compound  space group  case  method  remark  surface energy [J/m²]
PtAu₃In₂ (100)  C2/m  film thickness 19.0 Å  r²SCAN+SOC  doubtful: it includes the strain energy of another functional's geometry  0.98
CsHg₂GaTe₄ (001)  I222  film thickness 14.1 Å  PBEsol  -  0.12
β-SrHN (001)  -  film thickness 11.1 Å  HSE06  -  0.41
Ti₂TaFe (110)  P4/mmm  film thickness 10.5 Å  r²SCAN+rVV10  -  2.62
IrCo (001)  I4₁/amd  film thickness 3.7 Å  rVV10  doubtful: it includes the strain energy of another functional's geometry  2.97
MgRuIrGe  F-43m  (110) surface, 4.3 Å film  WC  doubtful: it includes the strain energy of another functional's geometry  1.68
La₃In₂Ga (101̄0)  P3̄m1  film thickness 14.1 Å  LDA  doubtful: it includes the strain energy of another functional's geometry  1.03
SrCa2Au3  P4/mmm  (101) surface, 6.9 Å film  rev-vdW-DF2  doubtful: it includes the strain energy of another functional's geometry  0.87
B19 WIr  Pmma  (110) surface, 3.5 Å film  vdW-DF-C09  doubtful: it includes the strain energy of another functional's geometry  4.05
RhSn₄ (110)  I4₁/acd  film thickness 4.4 Å  r²SCAN+D3(BJ)-ATM  -  0.82
Zr₃C₂ (112̄0)  R3̄m  film thickness 9.9 Å  r²SCAN+SOC  -  2.66
ScPd₂Sn (101̄0)  P6₃/mmc  film thickness 3.9 Å  r²SCAN+SOC  doubtful: it includes the strain energy of another functional's geometry  1.63